PBEsol run on hexagonal ReB2 [P63/mmc], (10-10) surface, 5.0 Å film finished: vacuum work function = 4.74 eV
PBE run on orthorhombic WC [No. 63], (001) slab, 4.5 Å thick finished: vacuum work function = 4.55 eV; vs experiment: WC (P-6m2): work function 3.6 eV (Richardson constant 2.7 A/cm2K2)